Calculated properties

rhombohedral Bi2K4Mg (R-3m) by r²SCAN → enthalpy of formation -0.49 eV per atom
tetragonal PtSe (P4_2/m), temperature: 300, mass of: Se, mass: 120.0 by Boltzmann equation in r²SCAN, with Se's mass set to 120 → κ_l,avg (300 K, BTE, r2SCAN, mass of one element modified) 14.20 W/(m K), maximum directional κ_L at 300 K from the r2SCAN phonon Boltzmann transport equation with one element's mass modified 15.17 W/(m K), κ_lat along the lowest-conductivity axis (T = 300 K, BTE, r²SCAN, mass of one atomic species changed) 12.25 W/(m K), r2SCAN-BTE phonon thermal conductivity anisotropy factor (highest/lowest direction) at 300 K after changing the atomic mass of one element 1.24, direction-averaged κ_L at 300 K without isotope scattering (r2SCAN phonon BTE, modified atomic mass for one element) 14.40 W/(m K), average phonon linewidth-to-frequency ratio at 300 K from the r2SCAN Boltzmann transport equation with the mass of one element modified 0.40 %
tetragonal AsHfTe (P4/nmm) by a learned potential, on a structure that the potential relaxed and DFT didn't → V_MLIP (MLIP-relaxed geometry, not DFT-relaxed) 22.65 Å3/atom, MLIP formation energy (MLIP-relaxed structure, no DFT relaxation) -0.874 eV per atom, ML-potential decomposition energy (negative if stable, structure relaxed by the potential and not by DFT) 101 meV atom⁻¹
rhombohedral CoGa3Na4O8 (02-21) (R-3m), without spin polarization by r²SCAN+rVV10 → E_surf 1.43 J/m^2
orthorhombic NaSnTe3Y (Imm2), temperature: 300 by derived from AMSET without the carriers' screening of phonons (r²SCAN's bands fitted to HSE06's, with spin-orbit coupling), and from the phonons' Boltzmann equation (r²SCAN+rVV10) → p-type zT_max at 600 K with κ_lat extrapolated from 300 K 0.56
Li2BeSiO4 (Pc), (010) surface by r²SCAN → E_surf 0.85 J/m^2
hexagonal O8W3Zn2 (P6_3mc), temperature: 300, grain: 50 by Boltzmann equation in PET-MAD, on a structure that the potential relaxed and DFT didn't → MLIP-BTE ⟨κ_lat⟩ at 300 K 12.14 W/(m K), MLIP-BTE lattice thermal conductivity κ_L in the best-conducting direction at 300 K 14.52 W/(m K), min. principal κ_L (300 K, BTE, MLIP) 7.38 W/(m K), lattice thermal conductivity anisotropy ratio κ_max/κ_min at 300 K (BTE, machine-learned potential) 1.97, isotopically pure mean κ_L at 300 K (MLIP, BTE) 12.30 W/(m K), mean relative phonon linewidth at 300 K (BTE, machine-learning potential) 1.07 %
orthorhombic Ba3GeTe5 (Pnma) by r²SCAN+rVV10 → computed energy band gap 0.93 eV
triclinic Ba2CaHf3NaO12Ta (P1) by HSE06 → computed direct band gap 4.62 eV
HfSnO4 (Pmn21) by HSE06 → κ_ph(300 K) along a from HSE06 Boltzmann transport calculations 34.01 W/(m K), κ_lat along the b axis at 300 K from the phonon Boltzmann equation in HSE06 17.32 W/(m K), lattice thermal conductivity along the c axis at 300 K (BTE, HSE06) 18.90 W/(m K), Λ_50 at 300 K (phonon BTE, HSE06) 75.4 nm, orientation-averaged phonon thermal conductivity at 300 K excluding phonon-isotope scattering (BTE with the HSE06 hybrid functional) 23.86 W/(m K), 4ph share of the total scattering rate of heat-carrying phonons at 300 K (HSE06 phonon BTE) 3.7 %
tetragonal P2Se2SiZn3 (P-4m2), temperature: 300 by r²SCAN+rVV10 → lattice thermal conductivity along the c axis at 300 K (BTE, r2SCAN) 11.22 W/(m K)
trigonal MgO6SnTe (P312) by r²SCAN → D_calc 6.14 g/cm^3, cohesive energy per atom 4.46 eV per atom
Y2AsN3 (Cm) by r²SCAN → shear modulus G 74 GPa, E-modulus 184 GPa
trigonal FeGa2MnRu2 (P-3m1) by r²SCAN → shear modulus G 56 GPa, E-modulus 152 GPa
delafossite AgLuO2 by r²SCAN → D_calc 8.38 g/cm^3, decomposition energy (negative if stable) -4 meV atom⁻¹, cohesive energy per atom 5.69 eV per atom
rhombohedral Al3KP4Sn (R3m), temperature: 300 by Boltzmann equation in PET-MAD, on a structure that the potential relaxed and DFT didn't → MLIP-BTE ⟨κ_lat⟩ at 300 K 10.42 W/(m K), MLIP-BTE lattice thermal conductivity κ_L in the best-conducting direction at 300 K 14.50 W/(m K), min. principal κ_L (300 K, BTE, MLIP) 2.25 W/(m K), lattice thermal conductivity anisotropy ratio κ_max/κ_min at 300 K (BTE, machine-learned potential) 6.46, isotopically pure mean κ_L at 300 K (MLIP, BTE) 10.67 W/(m K), mean relative phonon linewidth at 300 K (BTE, machine-learning potential) 0.62 %
tetragonal Co3Pt (I4/mmm) by r²SCAN → largest local moment 2.12 Bohr magnetons, μ_0M_s 1.50 T, unsigned degree of spin polarisation at E_F 70 %, E(lowest non-FM order) − E(FM) 156 meV per magnetic atom; vs measured: Co3Pt (hexagonal, P63/mmc): saturation magnetisation = 1.4 T
monoclinic As4Ta (C2/c) by r²SCAN+rVV10 → atomic volume 20.7 Å3/atom
cubic Ho4Sb3 (110) (I-43d) by r²SCAN+rVV10 → E_surf 1.25 J/m^2
tetragonal Ag2CuTaTe4 (P-42m), temperature: 300 by Boltzmann equation in r²SCAN → average lattice thermal conductivity at 300 K from the Boltzmann transport equation with r2SCAN 2.63 W/(m K), minimum principal component of κ_ph(300 K) from the BTE at the r²SCAN level 2.35 W/(m K), highest-to-lowest directional ratio of lattice thermal conductivity κ_l at 300 K obtained by solving the BTE with r2SCAN force constants 1.36, mean phonon Γ/ω at 300 K (r2SCAN BTE) 2.44 %, wave-like tunneling fraction of the lattice thermal conductivity at 300 K from the Boltzmann transport equation with r2SCAN 1.49 %
VSiO3 (R-3), temperature: 300 by HSE06 (remark: without scattering by spins) → maximum directional lattice thermal conductivity κ_lat at T = 300 K (BTE with HSE06 force constants) 33.37 W/(m K), orientation-averaged phonon thermal conductivity at 300 K excluding phonon-isotope scattering (BTE with the HSE06 hybrid functional) 32.88 W/(m K), κ_ph(300 K) along a from HSE06 Boltzmann transport calculations 33.37 W/(m K), κ_lat along the b axis at 300 K from the phonon Boltzmann equation in HSE06 33.37 W/(m K), lattice thermal conductivity along the c axis at 300 K (BTE, HSE06) 31.65 W/(m K)
rhombohedral AsK2Mn2O8V (R3) by r²SCAN+U → wavenumber of the strongest IR band 730 1/cm, IR intensity of the strongest mode 3773 km/mol per formula unit, total integrated infrared absorption intensity per unit volume 34.48 km/mol per Å³, fraction of the total IR intensity in the strongest line 49 %, maximum zone-center phonon frequency without the nonanalytic correction 923 1/cm
cubic Ba2HfNbO6 (Fm-3m) by r²SCAN+rVV10 → atomic volume 14.0 Å3/atom
trigonal PtS8Sn3 (P-3m1) by HSE06+D3 → magnetic moment 0.00 μB/atom